DFT results

H$_2$I$_2$Mn (space group C2/m, No. 12) by r2SCAN+U+rVV10 → conduction-band mass along the layers 0.81 mₑ, m*$_{DOS}$ (electrons) 2.7 mₑ, conduction band effective density of states N$_c$ at 300 K 1.1e+20 cm⁻³, gap to the next-higher conduction band in the same spin channel 0.72 eV, energy separation to the opposite-spin conduction band minimum 0.32 eV, hole effective mass m$_h$* 1.9 mₑ
PtGeS$_4$ (space group C2/m, No. 12) by r2SCAN+rVV10 → conduction-band mass along the layers 0.50 mₑ, m*$_{DOS}$ (electrons) 2.1 mₑ, conduction band effective density of states N$_c$ at 300 K 7.6e+19 cm⁻³, energy difference between the first and second conduction bands 0.96 eV, hole effective mass m$_h$* 0.79 mₑ, in-plane hole mass 0.95 mₑ
Y$_2$NICl$_2$ (space group C2/m, No. 12) by r2SCAN+rVV10 → conduction-band mass along the layers 1.6 mₑ, m*$_{DOS}$ (electrons) 4.7 mₑ, conduction band effective density of states N$_c$ at 300 K 2.6e+20 cm⁻³, energy difference between the first and second conduction bands 1.15 eV, hole effective mass m$_h$* 3.2 mₑ, in-plane hole mass 2.2 mₑ
Zr$_2$SeS$_3$ (space group Pmn2$_1$, No. 31) by r2SCAN+rVV10 → conduction-band mass along the layers 0.61 mₑ, m*$_{DOS}$ (electrons) 2.7 mₑ, conduction band effective density of states N$_c$ at 300 K 1.1e+20 cm⁻³, energy difference between the first and second conduction bands 0.00 eV, hole effective mass m$_h$* 0.71 mₑ, in-plane hole mass 0.89 mₑ
MgZnBr4 (space group C2/m) by r2SCAN+rVV10 → conduction-band mass along the layers 0.33 mₑ, m*$_{DOS}$ (electrons) 0.39 mₑ, conduction band effective density of states N$_c$ at 300 K 6.2e+18 cm⁻³, energy difference between the first and second conduction bands 1.67 eV, hole effective mass m$_h$* 1.7 mₑ, in-plane hole mass 1.3 mₑ
PtSeO$_3$ (space group P2$_1$/m, No. 11) by r2SCAN+rVV10 → conduction-band mass along the layers 1.5 mₑ, m*$_{DOS}$ (electrons) 5.0 mₑ, conduction band effective density of states N$_c$ at 300 K 2.8e+20 cm⁻³, energy difference between the first and second conduction bands 0.00 eV, hole effective mass m$_h$* 2.2 mₑ, in-plane hole mass 1.9 mₑ
PdSb2S4 (space group P21/c) by r2SCAN+rVV10 → conduction-band mass along the layers 0.76 mₑ, m*$_{DOS}$ (electrons) 2.1 mₑ, conduction band effective density of states N$_c$ at 300 K 7.9e+19 cm⁻³, energy difference between the first and second conduction bands 0.13 eV, hole effective mass m$_h$* 0.54 mₑ, in-plane hole mass 0.45 mₑ
Na2TcI8 (space group C2/m) by r2SCAN+rVV10 → conduction-band mass along the layers 11 mₑ, m*$_{DOS}$ (electrons) 8.6 mₑ, conduction band effective density of states N$_c$ at 300 K 6.3e+20 cm⁻³, gap to the next-higher conduction band in the same spin channel 0.11 eV, hole effective mass m$_h$* 0.93 mₑ, in-plane hole mass 1.4 mₑ
TlAu$_3$O$_6$ (space group C2/m, No. 12) by r2SCAN+rVV10 → conduction-band mass along the layers 1.2 mₑ, m*$_{DOS}$ (electrons) 1.8 mₑ, conduction band effective density of states N$_c$ at 300 K 5.9e+19 cm⁻³, energy difference between the first and second conduction bands 0.99 eV, hole effective mass m$_h$* 1.3 mₑ, in-plane hole mass 1.4 mₑ
LiAcI$_4$ (space group C2/m, No. 12) by r2SCAN+rVV10 → conduction-band mass along the layers 0.75 mₑ, m*$_{DOS}$ (electrons) 2.7 mₑ, conduction band effective density of states N$_c$ at 300 K 1.1e+20 cm⁻³, energy difference between the first and second conduction bands 1.42 eV, hole effective mass m$_h$* 1.4 mₑ, in-plane hole mass 3.2 mₑ
Re$_2$O$_5$(SO$_4$)$_2$ (space group Pba2, No. 32) by r2SCAN+rVV10 → conduction-band mass along the layers 12 mₑ, m*$_{DOS}$ (electrons) 20 mₑ, conduction band effective density of states N$_c$ at 300 K 2.2e+21 cm⁻³, energy difference between the first and second conduction bands 0.00 eV, hole effective mass m$_h$* 7.6 mₑ, in-plane hole mass 8.7 mₑ
SnNaBr3 (space group Cmc2_1) by r2SCAN+rVV10 → conduction-band mass along the layers 0.48 mₑ, m*$_{DOS}$ (electrons) 1.6 mₑ, conduction band effective density of states N$_c$ at 300 K 5e+19 cm⁻³, energy difference between the first and second conduction bands 0.00 eV, hole effective mass m$_h$* 1.7 mₑ, in-plane hole mass 1.2 mₑ
C$_7$H$_7$LaN$_2$O$_8$ (space group P-1, No. 2) by r2SCAN+rVV10 → conduction-band mass along the layers 9.3 mₑ, m*$_{DOS}$ (electrons) 7.0 mₑ, conduction band effective density of states N$_c$ at 300 K 4.7e+20 cm⁻³, energy difference between the first and second conduction bands 0.10 eV, hole effective mass m$_h$* 30 mₑ, in-plane hole mass 28 mₑ
C5H5AgN2O2 (space group #14) by r2SCAN+rVV10 → conduction-band mass along the layers 3.0 mₑ, m*$_{DOS}$ (electrons) 3.6 mₑ, conduction band effective density of states N$_c$ at 300 K 1.7e+20 cm⁻³, energy difference between the first and second conduction bands 0.00 eV, hole effective mass m$_h$* 3.7 mₑ, in-plane hole mass 2.5 mₑ
Bi$_5$Nb$_3$O$_{15}$ (space group Pnc2, No. 30) by r2SCAN+rVV10 → conduction-band mass along the layers 0.59 mₑ, m*$_{DOS}$ (electrons) 1.6 mₑ, conduction band effective density of states N$_c$ at 300 K 5e+19 cm⁻³, energy difference between the first and second conduction bands 0.00 eV, hole effective mass m$_h$* 6.8 mₑ, in-plane hole mass 4.6 mₑ
TlRhO2 (space group P21/m) by r2SCAN+rVV10 → conduction-band mass along the layers 0.25 mₑ, m*$_{DOS}$ (electrons) 0.88 mₑ, conduction band effective density of states N$_c$ at 300 K 2.1e+19 cm⁻³, energy difference between the first and second conduction bands 0.00 eV, hole effective mass m$_h$* 5.9 mₑ, in-plane hole mass 5.1 mₑ